First-principles data

VCuAu [#40] by PET-OMat-S (machine-learned potential) (remark: doubtful) -> alloy formation enthalpy from the Cmcm parent compounds VAu2 and VCu2 -14.76 meV atom⁻¹